DFT results

When the aqueous reaction HF + SiH(GeH3)3 → SiHF(GeH3)2 + GeH4 (undissociated molecules at 1 mol/L in pure water, no explicit solvent) is calculated with ωB97M-V/SMD//B3LYP-D4 (remark: checked against only a few measurements; the continuum hydrates HF too weakly), the Gibbs energy of reaction at 25 °C is -82.4 kJ/mol and the electronic energy of reaction is -71.8 kJ/mol.
When gaseous Si(CH3)3(NHSi(OSiH3)2(OSi(CH3)3)) is calculated with ωB97X-D3(BJ), the dipole moment is 1.17 D.
We ran RPBE//rev-vdW-DF2 on H atom transfer from adsorbed CH2NH to the Si-terminated NiSi2(111) surface, leaving CH2N* and found that its activation barrier from the adsorbed reactant is 1.22 eV and its energy of the transition state relative to the gas-phase reactant is 0.43 eV.
When the Σ77 (8-23)[11-2] symmetric tilt grain boundary in CsCl-type IrAl is calculated with r2SCAN, the radius of the largest interstitial hole, to the nearest nucleus is 2.26 Å.
When the reaction MoOBr2* → MoBr2* + O* on Mo(321) is calculated with RPBE//rev-vdW-DF2 (remark: this method puts whole depositions too far uphill; a pose with a barely broken bond is lower), the reaction energy (each species adsorbed separately) is -0.72 eV.
We ran LAK on r2SCAN geometries on an O atom (bonded to 2 Ga and 1 Zn; 2.48 Å from the defect) at an O vacancy (charge +2; the missing O was bonded to 2 In and 1 Ga; nearest metals In at 2.3 Å, In at 2.3 Å, Ga at 2.4 Å, Zn at 2.6 Å and Zn at 3.4 Å) in amorphous 4:2:3 indium-gallium-zinc oxide (remark: such values missed their lab check; a learned potential made the glass) and found that its quadrupole coupling C_Q of ¹⁷O is 3.78 MHz.
When the potassium–gold neutral-atom pair in isolation (lowest potential curve found, separated-atom asymptote set to zero) is calculated with scalar-relativistic LDA (remark: not checked against measurements), the interaction energy (1.3 Å apart) is 40.09 eV, the interaction energy (1.4 Å apart) is 25.52 eV, the interaction energy (1.5 Å apart) is 15.95 eV, the interaction energy (1.6 Å apart) is 9.652 eV, the interaction energy (1.8 Å apart) is 2.670 eV and the interaction energy (2 Å apart) is -0.557 eV.
We ran LDA on r2SCAN+rVV10 geometries on a free-standing (001) film of 6 cation layers cut from polar orthorhombic (Pca21) HfO2 (polar axis c, at -3% biaxial strain, with 1 × (OH⁻ added on the positive face and H⁺ added on the negative face) per 25 Å² cell) (remark: not checked against measurements; sensitive to the arrangement of H) and found that its vacuum level at the polarization's positive face minus that at its negative face is -0.58 eV.